Simulation summary

[HSE06] 2H-GaAs, tellurium substituting for gallium (Te_Ga), 1 out of 18 (remark: doubtful): theoretical largest E_g near the Fermi energy = 0.246 eV; vs experiment: undoped GaAs (F-43m): band gap = 1.42 eV (298 K, direct)
[PBEsol+DMFT] HfMn4Al (F-43m, no. 216), iron substituting for manganese (Fe_Mn), 1 out of 16: largest long-lived d-shell local moment in the paramagnetic state = 1.471 Bohr magnetons, highest instantaneous on-site magnetic moment of the d electrons = 2.490 Bohr magnetons
[SOGGA] Sr2CaAg3 (P-3m1, no. 164), (10-10) facet, 4.6 Å thick (remark: doubtful: it includes the strain energy of another functional's geometry): specific surface energy = 0.65 J/m^2
[PET-OMAD-S (machine-learned potential)] Ti11Sb5 (C2), Bi substituting for Sb (site 1 of 2), 1 in 10: energy of substitution = 1.10 eV
[LDA] KNa2LaCl6 (R3), neutral La-on-Na antisite (site 1 of 2), 30-atom cell: theoretical largest E_g near the Fermi energy = 4.492 eV, theoretical energy gap between occupied and unoccupied states = 0.162 eV
[r2SCAN] Al5InP2As3Sb (Pmm2, no. 25): average bond length from Al to its 4 closest atoms = 2.479 angstrom
[r2SCAN] Mg5Cu (P-62m, no. 189), (10-10) facet, 4.6 Å thick: mean nearest-neighbour distance = 2.875 angstrom, z_max − z_min of the slab's atomic positions = 2.989 angstrom, min. internuclear distance = 2.851 angstrom
[optB88-vdW] Sr4PtPd5P6 (Immm): density of electronic states g(E) within roughly 0.4 eV on either side of the Fermi level = 0.357 states/eV per atom
[r2SCAN] Ir3Co5 (I4/mmm, no. 139), copper substituting for cobalt (Cu_Co) (next to 8 Co and 4 Ir), 1 out of 20: density of electronic states g(E) within roughly 0.4 eV on either side of the Fermi level = 0.987 states/eV per atom, spin polarization near the Fermi level = -37.34 %, largest on-site spin moment = 2.102 Bohr magnetons
[WC] AlB2-type YB2: density of electronic states g(E) within roughly 0.4 eV on either side of the Fermi level = 0.347 states/eV per atom
[SG4] InO (I4/mmm, no. 139): compression modulus = 91 GPa
[r2SCAN+rVV10] CoCu2Al (C2/m), (010) surface, 6.7 Å film: magnetic moment per atom = 0.39 μB/atom